WC run on hcp Ru (No. 194), substitutional vanadium, 6.25% V substitution finished: N(E) within ~0.4 eV of E_F = 0.826 states/eV per atom
r2SCAN+SOC run on trigonal Ca3PdGa3Ge2 (No. 157), Al substituting for Ge (Al_Ge), substitution level 1/6 finished: N(E) within ~0.4 eV of E_F = 0.359 states/eV per atom
rev-vdW-DF2 run on tetragonal CaLa2Zn (No. 123) finished: N(E) within ~0.4 eV of E_F = 1.203 states/eV per atom
r2SCAN+rVV10 run on orthorhombic PtPd14Cu (No. 38), neutral Pt antisite on the Pd site (Pt_Pd) (site 1 of 7), calculated in a cell of 48 atoms finished: N(E) within ~0.4 eV of E_F = 1.548 states/eV per atom
DFT-PBEsol run on orthorhombic BaCo2S3 (No. 63), As substituting for S (As_S) (4-fold site), substitution level 1/12 finished: N(E) within ~0.4 eV of E_F = 0.747 states/eV per atom, spin polarization near the Fermi level = 4.83 %, net spin magnetisation per cell = 6.919 μ_B, largest local magnetic moment (spin contribution) = 0.753 μ_B
LAK run on epsilon-Ti2N finished: N(E) within ~0.4 eV of E_F = 0.451 states/eV per atom
optB88-vdW run on beta-Cr2N (P-31m), Ti substituting for Cr, 1 in 18 finished: N(E) within ~0.4 eV of E_F = 1.076 states/eV per atom
GFN1-xTB (tight binding) run on ReMo₃S₄Se₄ (Imm2), neutral rhenium antisite on the selenium site (next to 3 Mo), 24-atom simulation cell (remark: doubtful: it relaxed to a cell whose proportions differ from the given one's by over 8%) finished: N(E) within ~0.4 eV of E_F = 0.560 states/eV per atom
DFT-HSE06 run on orthorhombic CuFeCoSn2 (No. 51) finished: N(E) within ~0.4 eV of E_F = 0.335 states/eV per atom, spin polarization near the Fermi level = -18.29 %, largest local magnetic moment (spin contribution) = 3.123 μ_B
AM05 run on monoclinic VMoSiGe3 (No. 8) finished: N(E) within ~0.4 eV of E_F = 0.355 states/eV per atom
WC run on orthorhombic TiB (No. 62), Pb substituting for Ti (Pb_Ti), 25% Pb substitution finished: N(E) within ~0.4 eV of E_F = 0.374 states/eV per atom
DFT-PBEsol run on tetragonal Pt2CuGa (No. 123), Au substituting for Pt (Au_Pt), 12.5% Au substitution finished: N(E) within ~0.4 eV of E_F = 0.212 states/eV per atom
DFT-HSE06 run on rhombohedral Ca2Pd3Ga (No. 166), neutral vacant Ga site (Va_Ga), calculated in a cell of 24 atoms finished: N(E) within ~0.4 eV of E_F = 0.298 states/eV per atom
DFT-PBEsol run on Heusler Co2MnGa (Fm-3m), Hf substituting for Mn, 25% Hf finished: N(E) within ~0.4 eV of E_F = 0.573 states/eV per atom, spin polarization near the Fermi level = 57.82 %, net spin magnetisation per cell = 13.18 μ_B, largest local magnetic moment (spin contribution) = 2.778 μ_B
DFT-PBEsol run on Si4GeSn3 (Cm) finished: N(E) within ~0.4 eV of E_F = 0.119 states/eV per atom
DFT-r2SCAN run on tetragonal Fe2Pd9Bi (No. 123), Au substituting for Pd (Au_Pd) (site 2 of 4), substitution level 1/18 finished: N(E) within ~0.4 eV of E_F = 0.664 states/eV per atom, spin polarization near the Fermi level = -47.16 %, net spin magnetisation per cell = 18.15 μ_B, largest local magnetic moment (spin contribution) = 3.556 μ_B
GFN1-xTB (tight binding) run on orthorhombic TaNb2MoS8 (No. 25), neutral native Nb interstitial (Nb_i), calculated in a cell of 24 atoms finished: N(E) within ~0.4 eV of E_F = 0.664 states/eV per atom
DFT-PBEsol run on TiTa2VSi8 (C2), neutral Si vacancy (next to 2 Si, 4 Ta and 2 Ti), 36-atom cell finished: N(E) within ~0.4 eV of E_F = 0.424 states/eV per atom
DFT-r2SCAN run on Co4Ni3Cu3 (P3m1), Pt substituting for Ni (site 1 of 3), 16.7% Pt finished: N(E) within ~0.4 eV of E_F = 0.805 states/eV per atom, spin polarization near the Fermi level = -62.91 %, net spin magnetisation per cell = 17.61 μ_B, largest local magnetic moment (spin contribution) = 1.987 μ_B
rVV10 run on HfZr2NbTe8 (P-1), neutral Te-on-Zr antisite, 24-atom cell finished: N(E) within ~0.4 eV of E_F = 0.448 states/eV per atom
HSE06+D3(BJ) run on triclinic AuSb2F12 (No. 2), neutral vacant F site (Va_F) (site 2 of 6), calculated in a cell of 30 atoms (remark: doubtful: a label or description may not fit the structure that was computed) finished: N(E) within ~0.4 eV of E_F = 0.183 states/eV per atom
optB88-vdW run on triclinic Ag2SnAsSe4 (No. 1) (remark: doubtful: the cell's symmetry or starting geometry may have kept it from a lower structure) finished: N(E) within ~0.4 eV of E_F = 0.390 states/eV per atom
r2SCAN+SOC run on trigonal Hf3Fe2In3 (No. 157), Ga substituting for In (Ga_In), substitution level 1/9 finished: N(E) within ~0.4 eV of E_F = 0.700 states/eV per atom
DFT-PBEsol run on quadruple perovskite SrFe4Cu3O12 (Im-3), Ag substituting for Cu, 1 in 6 finished: N(E) within ~0.4 eV of E_F = 0.505 states/eV per atom, spin polarization near the Fermi level = -19.64 %, net spin magnetisation per cell = 20.11 μ_B, largest local magnetic moment (spin contribution) = 2.208 μ_B